[DFT-LDA] Ti3TaSi2Ge2 [Pmmm]: density of states within about 0.2 eV of the Fermi energy = 0.607 states/eV per atom
[GGA-PBEsol] Mn4InAlB4 [Cmmm], +1.5% shear strain between [001] and [100]: density of states within about 0.2 eV of the Fermi energy = 0.691 states/eV per atom, spin polarization ratio near the Fermi energy = 13.54 %, maximum local spin moment = 0.275 μB, strain energy = 1.103 meV/atom, shear stress = 2.466 GPa
[GGA-PBE] LuFeAl2O6 [P4/mmm], at 2.5 GPa: density of states within about 0.2 eV of the Fermi energy = 0.197 states/eV per atom, spin polarization ratio near the Fermi energy = -69.37 %, maximum local spin moment = 3.786 μB
[GGA-PBE] TiNbGe2Si2 [C2], +2.25% shear strain between [010] and [100]: density of states within about 0.2 eV of the Fermi energy = 0.280 states/eV per atom